| Crystal | Symmetry | Functional | Theoretical direct gap E_g,dir [eV] |
|---|---|---|---|
| As4Se3Te3 | Cm | HSE06+D3(BJ) | 0.756 |